When orthorhombic YCoSi2 (Cmcm) is calculated with r²SCAN, the volume is 16.1 Å^3/atom. When rhombohedral Zn3Al2Te6 (R3) is calculated with HSE, the valence-band Nv*K* at the HSE06 level is 1.5, the smallest principal hole effective mass (HSE06) is 0.45 m_0, the maximum effective mass of holes over all directions with the HSE06 hybrid functional is 1.28 m_0, the HSE06 minimum direct VB1–VB2 splitting near the VBM is 0.00 eV, the assured Nv*K* for holes (HSE06) is 1.5 and the assured hole DOS mass mdh calculated with the HSE06 hybrid functional is 1.05 m_0. We ran r²SCAN on hexagonal perovskite Ba5Ta4O15 and found that its bulk modulus B is 127 GPa. When Ta4N5 (I4/m) is calculated with r2SCAN+rVV10, the polarised reflectance contrast ΔR at 633 nm is 15 points. We ran HSE on orthorhombic MgCrVO4 (Imma) and found that its theoretical energy gap is 2.66 eV. When orthorhombic MgB2O4 (Pbcn) is calculated with r²SCAN, the ΔHf is -2.69 eV atom⁻¹. We ran r2SCAN with the gap of HSE06, with independent particles on trigonal MgNiTe2 (P-3m1) and found that its k (film, λ = 248 nm) is 1.78 and its refractive index n of the film at 248 nm is 3.01. When trigonal HfNb2C3 (P-3m1) is calculated with anisotropic Eliashberg theory in r2SCAN, the anisotropic Migdal–Eliashberg critical temperature Tc calculated with r²SCAN is 6.8 K. We ran r2SCAN, for the best-conducting or the mean polarisation on Heusler Rh2MnGe (Fm-3m) (remark: above a zero of ε1 at 1.13 eV that is too damped to count) and found that its Epl of the lowest plasmon mode (best-conducting or average polarization) is 19.29 eV. We ran r2SCAN+rVV10 on Ba2Mg3H10 (C2/m) and found that its volumetric mass density is 3.16 g cm⁻³, its energy relative to competing phases is -2 meV per atom and its cohesive energy of the solid is 2.71 eV atom⁻¹. When rock salt PaC is calculated with r2SCAN+rVV10, the width of the hyperbolic energy window is 0.00 eV, the CIELAB chroma C*ab is 1, the CIE L* is 66.8, the color coordinate a* is 1, the color coordinate b* is 1 and the minimum plasma frequency over polarization directions is 5.76 eV. When orthorhombic Zn2CoV2O8 (Cmce) is calculated with HSE06, on the structure from r2SCAN+U, of the electrons alone, at long wavelengths, the optical index n is 2.093 and the birefringence δ is 0.019. We ran r2SCAN+rVV10 on hafnon (HfSiO4) and found that its volumetric mass density is 7.01 g cm⁻³, its energy relative to competing phases is -52 meV per atom and its cohesive energy of the solid is 7.33 eV atom⁻¹. When it is measured, the density is 7 g/cm³ (hafnon, zircon type). We ran optB86b-vdW on LiCaAs (Pnma) and found that its volume is 20.2 Å^3/atom. When tetragonal Sc2RuIn (P4/mmm) is calculated with r²SCAN, the shear modulus μ is 55 GPa and the Young modulus is 139 GPa. When Pb3SnO8 (Immm) (temperature: 300, mass of: Sn, mass: 72.6) is calculated with Boltzmann equation in r2SCAN, with Sn's mass set to 72.6 (remark: without scattering by electrons), the κl,b (300 K, BTE, r2SCAN, mass substitution on one element) is 12.70 W m⁻¹ K⁻¹ and the r²SCAN Boltzmann transport lattice thermal conductivity κ_lat along c at room temperature with an artificial mass for one element is 10.76 W m⁻¹ K⁻¹. We ran r2SCAN+U on monoclinic Cs4V2O7 (C2/m) and found that its ΔHf is -2.39 eV atom⁻¹. We ran r2SCAN+rVV10 on Y3Te2S (P-3m1) and found that its bulk modulus B is 75 GPa. We ran r2SCAN+U on orthorhombic CrO2 (Pnma) (remark: without scattering by electrons or spins) and found that its a-axis lattice thermal conductivity κ_lat at room temperature (r2SCAN+U, phonon BTE) is 17.59 W m⁻¹ K⁻¹, its lattice thermal conductivity along the b axis at room temperature (BTE, r2SCAN+U) is 40.77 W m⁻¹ K⁻¹, its lattice thermal conductivity along the c axis at room temperature (BTE, r2SCAN+U) is 13.75 W m⁻¹ K⁻¹, its lattice thermal conductivity along the most conductive direction at room temperature (BTE, r2SCAN+U) is 40.77 W m⁻¹ K⁻¹ and its r2SCAN+U BTE mean phonon thermal conductivity at room temperature neglecting phonon-isotope scattering is 24.16 W m⁻¹ K⁻¹. We ran r²SCAN on orthorhombic Tb3ReB7 (Cmcm) and found that its ΔHf is -0.67 eV atom⁻¹. We ran HSE on BeAl2SiN4 (Pc) and found that its volume is 9.3 Å^3/atom. When tetragonal MgAl2SnAs4 (I-42m) is calculated with r2SCAN+rVV10, the bulk modulus B is 66 GPa. When MoNi3 (Pmmn) is calculated with r²SCAN, the degree of current spin polarization (negative when minority-spin dominated) is 0.00 %, the lowest Drude plasma frequency in any crystal direction is 2.40 eV, the maximum plasma frequency over all directions is 5.69 eV, the ρλ is 10.4 10⁻¹⁶ Ω m², the resistivity–mean free path product along the most favorable axis is 4.8 10⁻¹⁶ Ω m² and the ρλ along the worst axis is 28.7 10⁻¹⁶ Ω m². When MgHgTe2 (I-42d) (temperature: 300, mass of: Mg, mass: 200.6) is calculated with Boltzmann equation in r2SCAN+rVV10, with Mg's mass set to 200.6, the relative coherence contribution to the lattice thermal conductivity at room temperature (BTE, r2SCAN, one element's mass changed) is 9.20 %, the Γ_4ph/Γ_total of heat-carrying phonons at room temperature (r2SCAN, BTE, mass of one element changed) is 40.2 %, the κ-weighted median phonon MFP at room temperature with mass substitution on one element (Boltzmann transport, r2SCAN meta-GGA) is 23.6 nm, the κL along a at room temperature (BTE, r2SCAN, one element's mass modified) is 0.92 W m⁻¹ K⁻¹, the κl,b (300 K, BTE, r2SCAN, mass substitution on one element) is 0.92 W m⁻¹ K⁻¹ and the r²SCAN Boltzmann transport lattice thermal conductivity κ_lat along c at room temperature with an artificial mass for one element is 0.97 W m⁻¹ K⁻¹. We ran r²SCAN on a (001) slab of tetragonal Y4AsS3 (I4/mmm) and found that its E_surf is 0.68 J/m^2. We ran r²SCAN on InAl(BO3)2 (R-3) and found that its theoretical smallest direct gap is 4.90 eV. When tetragonal AgHg2GaS4 (I-42m) is calculated with HSE, the theoretical smallest direct gap is 1.19 eV. We ran Meep, on r2SCAN on hexagonal PrMgTl (P-62m) and found that its wire-grid PER at 248 nm is 22.6 dB and its wire-grid transmission for the passed polarisation at 248 nm is 48 %. When triclinic GaSi2O6 (P-1) is calculated with a fit to the RPA's screening (on r2SCAN's bands), the screening parameter is 1.40 Å⁻¹. We ran r²SCAN on tetragonal Rh2TiGe (I4/mmm) and found that its volumetric mass density is 9.62 g cm⁻³, its energy relative to competing phases is -25 meV per atom, its cohesive energy of the solid is 5.69 eV atom⁻¹ and its D(EF) is 0.28 per eV per atom. When a (103) slab of tetragonal LaCuOS (P4/nmm) is calculated with r2SCAN+rVV10, the E_surf is 0.99 J/m^2. When monoclinic HfZr4O (C2/c) is calculated with phonons alone in r2SCAN, at 300 K, the electronic mean free path ℓ at room temperature calculated with r²SCAN is 3.4 nm.